Computed values

| compound | symmetry | functional | calculated band gap [eV] |
|---|---|---|---|
| CsBeBrCl2 | #9 | HSE06 | 6.4 |
| ZnSc2InN | P4/mmm | HSE06 | 0.0 |